AsMgNa (P4/nmm, no. 129), electrons | r2SCAN+SOC | highest power factor over relaxation time (with a coefficient of at least 100 microvolt per K, 300 K): 1.7 ×10¹⁰ W/(m K² s) | highest power factor over relaxation time (with a coefficient of at least 100 microvolt per K, 600 K): 5.3 ×10¹⁰ W/(m K² s)
NbSb2 (C2/m) | r2SCAN | mean phonon frequency: 154 cm-1 | Debye temperature of the mean phonon frequency: 296 K | widest phonon gap: 0 cm-1 | zero point energy: 28.7 meV/atom | isochoric specific heat at 298 K: 0.211 J/(g K)
elemental selenium (C222$_{1}$, no. 20) | r2SCAN and r2SCAN+rVV10 (remark: signs depend on the cell's orientation) | electrons' part of the Pockels coefficient (r63): -3.27 pm/V | electrons' part of the Pockels coefficient (r41): -2.57 pm/V | electrons' part of the Pockels coefficient (r52): -2.17 pm/V
AgFMoO$_{3}$ (P2$_{1}$/m, no. 11), electrons | HSE06+SOC | Seebeck coefficient at 300 K (doping 1e+18 per cm³): -602 μV/K | Seebeck coefficient at 300 K (doping 1e+19 per cm³): -405 μV/K | Seebeck coefficient at 300 K (doping 1e+20 per cm³): -218 μV/K | Seebeck coefficient at 300 K (doping 1e+21 per cm³): -103 μV/K
CLa$_{2}$O$_{7}$Si (P$\bar{1}$, no. 2) | r2SCAN | energy of formation: -3.09 eV/atom
LaNb$_{3}$O$_{9}$ (C2, no. 5) | r2SCAN (remark: signs depend on the cell's orientation) | Pockels coefficient (r61): 57.0 pm/V | Pockels coefficient (r22): 41.9 pm/V | Pockels coefficient (r43): 26.1 pm/V | Pockels coefficient (r32): 19.2 pm/V | Pockels coefficient (r12): 11.3 pm/V | Pockels coefficient (r63): -10.8 pm/V
NASICON-type AgHf$_{2}$O$_{12}$P$_{3}$ | r2SCAN | rms displacement along one axis at 0 K (Ag): 0.075 Å | rms displacement along one axis at 0 K (Hf): 0.029 Å | rms displacement along one axis at 0 K (P): 0.039 Å | rms displacement along one axis at 0 K (O): 0.063 Å
Rb$_{2}$Se$_{3}$ (Cmc2$_{1}$, no. 36), holes | HSE06+SOC | Seebeck coefficient at 900 K (doping 1e+18 per cm³): 757 μV/K | Seebeck coefficient at 900 K (doping 1e+19 per cm³): 566 μV/K | Seebeck coefficient at 900 K (doping 1e+20 per cm³): 368 μV/K | Seebeck coefficient at 900 K (doping 1e+21 per cm³): 171 μV/K
CaMg2AsP (P3m1) | r2SCAN | powder d: 4.10 pm/V | largest d with pump and harmonic polarised alike: 7.30 pm/V | Miller ratio: 0.016 pm/V
O$_{3}$PtSr (Cmcm, no. 63), holes | HSE06+SOC | highest power factor over relaxation time (300 K): 28 ×10¹⁰ W/(m K² s) | highest power factor over relaxation time (600 K): 41 ×10¹⁰ W/(m K² s) | highest power factor over relaxation time (900 K): 45 ×10¹⁰ W/(m K² s)
Ga$_{2}$InSb$_{3}$ (Cc, no. 9), holes | HSE06+SOC | highest power factor over relaxation time (with a coefficient of at least 100 microvolt per K, 900 K): 24 ×10¹⁰ W/(m K² s)
NiO$_{6}$SeZn$_{2}$ (C2/c, no. 15), at 600 kelvin | r2SCAN+U | cubic forces at classical thermal displacements percent of harmonic: 20 | four phonon percent of heat carrying phonons scattering: 10 | tunnelling percent of conductivity: 10